We ran GGA-PBE on a neutral interstitial nitrogen atom (N_{i}) in A15 SnNb3 (Pm-3n) (32 atoms/cell) (remark: doubtful) and found that its density of states N(E) averaged over approximately EF ± 0.4 eV is 0.905 states/eV per atom.